Calculations on O bound to the V vacancy in hexagonal VSi2 [P6222, #180] with RPBE on rescaled r²SCAN geometries (remark: not checked against measurements) yield a log₁₀ cv for 50% O trapping at 100 °C (cv in vacancies per host atom) of -24.5, a log₁₀ cv for 50% O trapping at 400 °C (cv in vacancies per host atom) of -13.8 and a log₁₀ cv for 50% O trapping at 800 °C (cv in vacancies per host atom) of -8.9.